DFT results

Formula, Space group, System, Theory, Remark, Result
tetragonal WMoGeSi3, P4mm, "substitutional Ga impurity at the Si site (next to 4 Ge, 1 Mo, 1 Si and 4 W), substitution level 1/12", PBEsol, -, density of states within about 0.4 eV of the Fermi energy 0.216 states/eV per atom
orthorhombic MgHfZrIn, Pmmm, -, r2SCAN+SOC, -, density of states within about 0.4 eV of the Fermi energy 0.760 states/eV per atom
monoclinic FeB2O4, C2/c, -, PBEsol, not the ground state, density of states within about 0.4 eV of the Fermi energy 0.128 states/eV per atom; spin polarisation near the Fermi level -97.59 %; highest spin moment of any atom 3.509 μB
tetragonal BaIrNiAs2, I-4m2, "neutral Ba vacancy defect, cell size N_atoms = 25", HSE06, -, density of states within about 0.4 eV of the Fermi energy 0.561 states/eV per atom
trigonal Pt2NiCuAl6, P3m1, -, r2SCAN, -, density of states within about 0.4 eV of the Fermi energy 0.193 states/eV per atom
trigonal HfZrCTe, P-3m1, "substitutional Ti impurity at the Hf site, substitution level 1/8", HSE06, -, density of states within about 0.4 eV of the Fermi energy 0.222 states/eV per atom
Ca2Pt3AlGe4, P-4m2, "neutral Pt vacancy (8-fold site), 30-atom cell", PBEsol, -, density of states within about 0.4 eV of the Fermi energy 0.403 states/eV per atom
rhombohedral Mn2CrGeS6, R3, "neutral antisite Cr on the Mn sublattice (site 1 of 2), cell size N_atoms = 30", PBEsol, -, density of states within about 0.4 eV of the Fermi energy 0.489 states/eV per atom; spin polarisation near the Fermi level -65.74 %; total spin magnetic moment of the cell 19 μB; highest spin moment of any atom 2.418 μB
TiRhCuAl, F-43m, "neutral Ti vacancy, 32-atom cell", r2SCAN+D3(BJ), -, density of states within about 0.4 eV of the Fermi energy 0.657 states/eV per atom
rhombohedral Ge2BiGaTe5, R3m, "neutral Bi vacancy defect, cell size N_atoms = 36", r2SCAN, doubtful, density of states within about 0.4 eV of the Fermi energy 0.414 states/eV per atom
trigonal Ti10Sn7, P-31m, "substitutional Mo impurity at the Ti site (14-fold site), substitution level 1/20", optB88-vdW, -, density of states within about 0.4 eV of the Fermi energy 0.868 states/eV per atom
tetragonal Ru2IrCuAl4, P4/mmm, "neutral Ir vacancy defect, cell size N_atoms = 32", r2SCAN+rVV10, -, density of states within about 0.4 eV of the Fermi energy 0.289 states/eV per atom
LaYSbO2, I4mm, "N substituting for O, 1 in 10", HSE06, -, density of states within about 0.4 eV of the Fermi energy 0.141 states/eV per atom
mitrofanovite Pt3Te4, R-3m, "Pd substituting for Pt (next to 6 Te), 8.33% Pd", LDA, -, density of states within about 0.4 eV of the Fermi energy 0.353 states/eV per atom
monoclinic Cu2GeSSe2, Cm, "substitutional Sb impurity at the Ge site, substitution level 1/5", SG4, -, density of states within about 0.4 eV of the Fermi energy 0.297 states/eV per atom
tetragonal MgRh2Al, P4/mmm, -, HSE06, -, density of states within about 0.4 eV of the Fermi energy 0.239 states/eV per atom